Simulation summary

formula, space group, theory, CBM effective mass [mₑ]
magnesium silver indium selenide (Mg₂AgInSe₄), "I4̄2m, no. 121", PBEsol, 0.12